{"formula": "Ca₂PdAu₃In₂", "sg": "P3m1, #156", "case": "Na_{Ca} center (14-fold site), substituted fraction x = 1/8", "xc": "HSE", "substitution energy [eV]": 1.5}
{"formula": "PdSn₆Bi₂", "sg": "P31m, #157", "case": "Cd_{Bi} center, substituted fraction x = 1/6", "xc": "r2SCAN-L", "remark": "doubtful: it includes the strain energy of another functional's geometry", "substitution energy [eV]": -0.1}
{"formula": "InGa₃N₃As", "sg": "Cm, #8", "case": "C_{N} center (next to 3 Ga and 1 In), substituted fraction x = 1/12", "xc": "HSE", "remark": "doubtful: it includes the strain energy of another functional's geometry", "substitution energy [eV]": 1.9}
{"formula": "In₂Al₃PAs₄", "sg": "I4̄m2, #119", "case": "Sb_{As} center (site 1 of 2), substituted fraction x = 1/12", "xc": "MACE-MPA-0 (machine-learned potential)", "substitution energy [eV]": 0.6}
{"formula": "LaRhAl5", "sg": "P4/mmm", "case": "Hg substituting for Al (3-fold site), 1 in 20", "xc": "r2SCAN+SOC", "remark": "doubtful", "substitution energy [eV]": 0.7}
{"formula": "HfZrCu6", "sg": "Pmm2", "case": "Au substituting for Cu (site 3 of 4), 1 in 24", "xc": "GGA-PBEsol", "substitution energy [eV]": -0.5}
{"formula": "PZT 50/50", "sg": "Cm, #8", "case": "Sb_{Zr} center, substituted fraction x = 1/4", "xc": "GGA-PBEsol", "substitution energy [eV]": 7.1}
{"formula": "In₅Al₃As₄Sb₄", "sg": "R3m, #160", "case": "Ge_{Sb} center (site 4 of 4), substituted fraction x = 1/12", "xc": "HSE", "remark": "doubtful: it includes the strain energy of another functional's geometry", "substitution energy [eV]": 1.1}
{"formula": "Mg₃Pt₁₂Bi", "sg": "P4/mmm, #123", "case": "Ag_{Pt} center (site 3 of 5), substituted fraction x = 1/24", "xc": "r2SCAN+rVV10", "remark": "doubtful: it includes the strain energy of another functional's geometry", "substitution energy [eV]": 0.6}
{"formula": "Ba₅Ta₄O₁₅", "sg": "P3̄m1, #164", "case": "Bi_{Ta} center (3-fold site), substituted fraction x = 1/4", "xc": "SevenNet-0 (machine-learned potential)", "substitution energy [eV]": 8.0}
{"formula": "Sr₃CoRuO₆", "sg": "R3̄c, #167", "case": "Nb_{Ru} center, substituted fraction x = 1/4", "xc": "r2SCAN+rVV10", "substitution energy [eV]": -5.5}
{"formula": "Sr₃Ga₂GeSi", "sg": "C2, #5", "case": "As_{Ge} center, substituted fraction x = 1/5", "xc": "PET-OMAD-S (machine-learned potential)", "substitution energy [eV]": -0.6}
{"formula": "VAl₁₂", "sg": "Im3̄, #204", "case": "Ge_{Al} center, substituted fraction x = 1/24", "xc": "r2SCAN-L", "remark": "doubtful: it includes the strain energy of another functional's geometry", "substitution energy [eV]": 0.2}
{"formula": "Hf₃ZrN₄", "sg": "P6̄m2, #187", "case": "C_{N} center (next to 6 Hf), substituted fraction x = 1/16", "xc": "GGA-PBEsol", "substitution energy [eV]": 2.1}
{"formula": "Ba4IrO6", "sg": "R-3c", "case": "Rb substituting for Ba (8-fold site), 1 in 16", "xc": "PET-OMat-S (machine-learned potential)", "substitution energy [eV]": 2.5}
{"formula": "La2Pd2In", "sg": "P4/mbm", "case": "Ag substituting for Pd, 1 in 12", "xc": "GGA-PBEsol", "substitution energy [eV]": 1.0}
{"formula": "Ru₅Rh₂Al₇", "sg": "P2/m, #10", "case": "Si_{Al} center (site 3 of 4), substituted fraction x = 1/14", "xc": "LDA", "remark": "doubtful: it includes the strain energy of another functional's geometry", "substitution energy [eV]": -0.4}
{"formula": "Zr₄AuAs", "sg": "P4/mcc, #124", "case": "Sc_{Zr} center, substituted fraction x = 1/16", "xc": "GAM", "remark": "doubtful: it includes the strain energy of another functional's geometry", "substitution energy [eV]": 0.2}
{"formula": "GdInO3", "sg": "P63cm", "case": "Zr substituting for In, 1 in 6", "xc": "OFR2", "remark": "doubtful: it includes the strain energy of another functional's geometry", "substitution energy [eV]": -3.9}
{"formula": "nickel germanate", "sg": "I4₁/amd, #141", "case": "Pt_{Ni} center, substituted fraction x = 1/8", "xc": "r²SCAN", "substitution energy [eV]": 4.2}
{"formula": "La₃Mn₂Sb₃O₁₄", "sg": "R3̄m, #166", "case": "Cu_{Mn} center (8-fold site), substituted fraction x = 1/4", "xc": "GGA-PBEsol", "substitution energy [eV]": 1.5}
{"formula": "NaTlCdTe₂", "sg": "C2/m, #12", "case": "Bi_{Cd} center, substituted fraction x = 1/6", "xc": "AM05", "remark": "doubtful: it includes the strain energy of another functional's geometry", "substitution energy [eV]": 1.4}
{"formula": "MgZr₃Ti₂", "sg": "P4/mmm, #123", "case": "Mn_{Mg} center, substituted fraction x = 1/4", "xc": "r²SCAN", "substitution energy [eV]": 0.5}
{"formula": "Ti₅NiSb₃", "sg": "P6₃/mcm, #193", "case": "Mg_{Ti} center (8-fold site), substituted fraction x = 1/20", "xc": "SevenNet-0 (machine-learned potential)", "substitution energy [eV]": 1.1}
{"formula": "hafnium trisulfide", "sg": "P2₁/m, #11", "case": "Zr_{Hf} center, substituted fraction x = 1/12", "xc": "optB88-vdW", "remark": "doubtful: it includes the strain energy of another functional's geometry", "substitution energy [eV]": -0.1}
{"formula": "IGZO", "sg": "R3m, #160", "case": "Hg_{In} center, substituted fraction x = 1/4", "xc": "HSE", "remark": "doubtful: it includes the strain energy of another functional's geometry", "substitution energy [eV]": 5.4}
{"formula": "Cu2InGaSe4", "sg": "I-42m", "case": "Zn substituting for Ga, 1 in 4", "xc": "PET-OMat-S (machine-learned potential)", "substitution energy [eV]": 0.0}
{"formula": "Ta₂NbN₃", "sg": "P6̄, #174", "case": "Pb_{Nb} center, substituted fraction x = 1/6", "xc": "PET-OMat-S (machine-learned potential)", "substitution energy [eV]": 6.6}
{"formula": "MnFeRh₄Al₂", "sg": "P4/mmm, #123", "case": "Co_{Mn} center, substituted fraction x = 1/4", "xc": "r2SCAN+rVV10", "substitution energy [eV]": 1.2}
{"formula": "Ga3Al2BAs6", "sg": "P1", "case": "Pb substituting for Al (site 1 of 2), 1 in 4", "xc": "MACE-MPA-0+D3(BJ) (machine-learned potential)", "substitution energy [eV]": 1.6}
{"formula": "Co3Ni3Si4", "sg": "Pmm2", "case": "Au substituting for Ni (next to 2 Co, 3 Ni and 6 Si), 1 in 12", "xc": "MACE-MPA-0 (machine-learned potential)", "substitution energy [eV]": 1.0}
{"formula": "Cr3Si-type Nb₃Pt", "case": "Zn_{Nb} center, substituted fraction x = 1/24", "xc": "r²SCAN", "substitution energy [eV]": 0.2}